Calculated properties

## SnMoS4 (P-6m2), niobium replacing molybdenum, 1/4 substitution
r2SCAN+rVV10 results
calculated gap between the highest occupied and lowest unoccupied levels: 0.000 eV

## MgCd2PAs (P3m1), neutral cadmium self-interstitial, 30-atom supercell
WC results
calculated gap between the highest occupied and lowest unoccupied levels: 0.000 eV

## Hf3Si3P8 (C2)
r2SCAN meta-GGA results
calculated gap between the highest occupied and lowest unoccupied levels: 0.000 eV

## Cu2InGaTe4 (I-4), lead replacing gallium, 1/4 substitution
DFT (PBE) results
calculated gap between the highest occupied and lowest unoccupied levels: 0.000 eV